Simulation summary

At the HSEsol level, ScInW2N6 in Pm (-3% biaxial strain in the (100) plane) shows a min. optical phonon freq. at Γ (imag. as negative) of 59.18 cm^-1.
According to DFT (PBEsol), Ba2LaNbO6 in C2/m (-1% uniaxial strain along [100]) has a min. optical phonon freq. at Γ (imag. as negative) of 65.19 cm^-1.
According to DFT (PBEsol), CaScZn4 in Pmmm (-1% equibiaxial strain in (001)) has a min. optical phonon freq. at Γ (imag. as negative) of 93.77 cm^-1.
At the Stillinger-Weber (force field) level, ordered Cd0.4Zn0.6S0.2Se0.8 in R3m shows a min. optical phonon freq. at Γ (imag. as negative) of 40.57 cm^-1.
At the SevenNet-l3i5 (machine-learned potential) level, SrRh2B2N in I4/mmm (at a pressure of 5 GPa) shows a min. optical phonon freq. at Γ (imag. as negative) of 113.8 cm^-1.
At the r2SCAN meta-GGA level, cubic magnesium peroxide (+1.5% [001] uniaxial strain) shows a min. optical phonon freq. at Γ (imag. as negative) of 223.4 cm^-1.
At the HISS level, MoPtAl2 in P4/mmm (in the MoCuAl2 lattice) (remark: doubtful: differences from other cells or methods may come from unequal k-meshes, smearings or other settings) shows a min. optical phonon freq. at Γ (imag. as negative) of 122.5 cm^-1.
At the r2SCAN meta-GGA level, BaSr3SbBr5 in Imm2 shows a min. optical phonon freq. at Γ (imag. as negative) of 38.09 cm^-1, an orientationally averaged electronic relative permittivity εr,∞ of 3.859 and a directionally averaged long-wavelength refractive index of 1.964.